First-principles data

Crystal & System & Method & Remark & top electrode (TE) bias at which neither polarisation direction is energetically favoured (first-order approximation) [V] \\
\hline
FE PbTiO3 (tetragonal, P4mm, (001) orientation) contacted on both sides by VN(001) electrodes shorted together & film of 16 cation layers with TiO2 bottom and PbO top terminations, rocksalt VN electrodes matched to the film in-plane lattice, sharp interfaces, monodomain & r²SCAN+rVV10 & not checked against measurements; the electrode is strained by up to 5.3%; carriers spilled into the film in r2SCAN+rVV10, so barriers and fields reflect a pinned band edge, not the interface & -0.15 \\